Within RPBE, Ag substituting for Al at the Σ5 (310)[001] symmetric tilt grain boundary in θ-CuAl2 (number of solute atoms per unit GB area = 1.1 nm⁻²) (remark: not checked against measurements; may include another fault beside the boundary) is found to have a segregation energy from the same sort of site in bulk CuAl2 (negative if bound) at the most stable site of -0.46 eV.